First-principles data

[DFT (r2SCAN)] chlorine substituting for aluminum at the metastable Σ5 (310)[001] symmetric tilt GB in θ-CuAl2, areal solute density 1/0.91 nm⁻² (remark: not checked against measurements; a lower structure may exist; the solute relaxes over 1 Å off that site): solute binding energy at the most stable site relative to a substitutional site in bulk CuAl2, negative if bound = -1.87 eV